Calculated properties

## Zr2IrPd3Si4 in P-4m2, on the lattice of Zr2IrNi3Si4
r²SCAN+rVV10 results
computed band gap: 0.0 eV

## Co2Pd in P-3m1
DFT-PBEsol results
formation energy: 0.1 eV/atom

## PdCsC2N2Br in I4/mmm, tetragonal, at 4 GPa
r²SCAN0 results
computed band gap: 3.2 eV

## BaSiS3 in C2/m
PBEsol+D3(BJ) results
electron effective mass: 0.72 m_e

## Pb4CdSe3Te2 in Cm, monoclinic
AM05 results
hole mass (harmonic mean over directions): 0.181 m_e

## ZnHg3S2Te2 in P3m1, trigonal, -2.4% biaxial strain parallel to (0001)
DFT-PBEsol results
volume: 27 Å³/atom

## Bi2BaO4 in Fd-3m, cubic
TASK results
electron effective mass: 0.50 m_e

## Bi2Ba2O5 in Ima2, orthorhombic
DFT (LDA) results
hole mass (harmonic mean over directions): 0.308 m_e

## SrZrO3 in Cmcm, +1.8% shear strain between [100] and [001]
DFT-r2SCAN results
energy relative to the unstrained cell: 1.243 meV/atom
shear stress: 1.571 GPa

## plutonium trifluoride in P63/mmc, hexagonal, uniaxially strained by +2.4% along [11-20]
DFT-r2SCAN results
largest spin moment on one atom: 4.992 μB

## orthorhombic beryllium silicon nitride in Pna21, orthorhombic, uniaxially strained by -1.6% along [010]
DFT (LDA) results
computed band gap: 4.8 eV

## Al2TeSe2 in P1, triclinic, constrained to the Ga2TeSe2 lattice
DFT-HSE06 results
computed smallest direct gap: 3.012 eV

## In3NiMn2 in P4/mmm, tetragonal
DFT-r2SCAN results
density of states within about 0.2 eV of the Fermi level: 0.517 states/eV per atom
spin polarisation near the Fermi level: -37.83 %
largest spin moment on one atom: 3.548 μB

## ScBr2I in C2/m, monoclinic, -1.2% biaxial strain parallel to (001)
HSE06+D3 results
longest distance from I to its first shell of neighbours: 2.870 Å
strain normal to the (001) plane: 0.582 %

## TiHf2TaSi4 in Pmmm, -0.75% uniaxial strain along [100]
DFT-PBEsol results
density of states within about 0.2 eV of the Fermi level: 0.510 states/eV per atom
energy relative to the unstrained cell: 0.471 meV/atom
uniaxial stress, positive in tension: -1.214 GPa

## orthorhombic germanium selenide, uniaxially strained by +0.75% along [010]
r²SCAN+rVV10 results
electron effective mass: 0.25 m_e

## AlMo2Mn in F-43m
DFT-r2SCAN results
remark: not the ground state
computed band gap: 0.0 eV

## LuZr4TiGe4 in P4/m
DFT-PBEsol results
bulk modulus: 125 GPa

## UPt4Au in F-43m
MS1 results
formation energy: -0.5 eV/atom

## ReTa3S6Se2 in Imm2, orthorhombic, -1.5% biaxial strain parallel to (010)
HISS results
computed band gap: 0.0 eV

## Co2NiGe2 in P4/mbm, tetragonal, at 5 GPa
DFT-r2SCAN results
volume: 12 Å³/atom

## AlKSiO4 in I-4, tetragonal, -0.5% biaxial strain parallel to (001)
DFT-HSE06 results
onset of strong absorption (10 per μm): 8.456 eV
reflectance at 589 nm: 3.666 %
refractive index at 589 nm: 1.474
extinction coefficient at 589 nm: 0.000
refractive index at 193 nm: 1.581
extinction coefficient at 193 nm: 0.000
experimental value: unstrained AlKSiO4 (kaliophilite): refractive index = 1.532 (at 589 nm)

## Pb7Se3Te4 in R-3m, rhombohedral
DFT-r2SCAN results
remark: doubtful
hole mass (harmonic mean over directions): 0.137 m_e

## SnSrBaS4 in P21/m, monoclinic
PET-MAD-S 1.6 (machine-learned potential) results
formation energy: -1.7 eV/atom